Calculated properties

crystal, system, theory, remark, BE(O 1s) relative to E_vac of the surface prior to adsorption (single-line experimental calibration) [eV], EB(O 1s) − EB(substrate O 1s) [eV], "O 1s core-level shift excluding final-state screening, relative to the same line of the substrate [eV]", ΔBE_final(O 1s) vs. substrate peak [eV]
α-cristobalite SiO2(101) with 4.9 single silanols per nm², "surface O atom (bonded to Si, and to Ga of the adsorbate; 0.3 Å below the adsorbate-free surface's top heavy atom) beside the adsorbed product of the step O-GaMe2* + O3 → O-GaMe(OOOMe)* (earlier: GaMe3 binds at O-H and loses Me as CH4), coverage 0.61 per nm²", r²SCAN ΔSCF on r²SCAN+rVV10 geometries, "its lab check passed, but had no case like this; the product may have lower forms", 536.61, -1.36, -0.95, -0.41